r²SCAN predicts that the La-F pair (La_Hf–F_i) in monoclinic HfO2 (charge -2, atom: F with 3 Hf at 2.21 to 2.83 Å, 7 O at 2.35 to 2.72 Å and 1 La at 2.47 Å, part of the defect) has a F Bader charge q (ground state) of -0.80 e.
r2SCAN ΔSCF on r2SCAN+rVV10 geometries predicts that a surface Zr atom (bonded to 5 O, and to Cl of the adsorbate; 1.0 Å below the adsorbate-free surface's top heavy atom; one of 2 alike) beside the adsorbed product of the step SiCl3* → SiCl2* + Cl* (earlier: Si2Cl6 dissociates at its bond to SiCl3; SiCl3 = trichlorosilyl) on ZrO2(-111) (monoclinic, clean surface) (0.75 nm⁻² coverage) (remark: its lab check passed, but had no case like this; its calibration, in a metal, may not carry over; the product may have lower forms; less sure for a transition metal in a compound) has an EB(Zr 3d5/2) (adsorbate-free surface E_vac = 0, calibrated to one experimental line) of 187.00 eV.
r2SCAN on HSE06 geometries gives the Fe-Li pair (Fe_Ga–Li_Ga) in monoclinic Ga2O3 (charge -1, spin 2, on the Ga site with 4 O at a mean 1.84 Å and the Ga site with 6 O at a mean 2.00 Å, about C1 symmetry, nucleus: Li with 4 O at 1.83 to 2.09 Å, part of the defect, 3.4 Å from the atom with the most spin) a ⁷Li isotropic hyperfine coupling constant of 0.22 MHz, a ⁷Li dipolar hyperfine coupling T (A∥ = a_iso + 2T) of 0.86 MHz, a nuclear quadrupole coupling constant of lithium-7 of -0.16 MHz and a Voronoi spin population of the atom of 0.004 electrons.
r2SCAN ΔSCF on HSE06 geometries predicts that a C atom (bonded to 1 O at 1.46 Å and 3 Si at 1.82 to 1.93 Å; 2.6 Å from the defect's centre; 0.8 Å into the 4H-SiC from the interface) at N on C's site with added H (charge +2; 0.5 Å into the 4H-SiC from the interface) in a stack of SiO2/4H-SiC(11-20) (remark: atoms' shifts narrowly missed their lab check; one small model of the interface) has a defect-induced shift in the C 1s binding energy of the same atom of 1.41 eV.